Simulation summary

Compound  Symmetry  Case  Functional  Remark  Highest zone-center phonon [cm⁻¹]
Cr3TiN2  Imm2, no. 44  -  PET-OMat-S (machine-learned potential)  doubtful: it relaxed to a cell whose proportions differ from the given one's by over 8%; without LO-TO splitting  695
Al2Ru  I4/mmm, no. 139  under 8 GPa  GGA-PBE  without LO-TO splitting  460
PtRuCs4F12  P-3m1, no. 164  -  SevenNet-l3i5 (machine-learned potential)  without LO-TO splitting  536
ordered ZnSe0.5S0.5  P3m1, no. 156  uniaxial [11-20] strain of -2%  GGA-PBEsol  without LO-TO splitting  332